{"formula": "NbC (niobium carbide)", "case": "(0001)-oriented slab, ~9 Å thick, outermost Nb replaced by Al", "xc": "PBE", "density of states within about 0.2 eV of the Fermi level [states/eV per atom]": 0.275}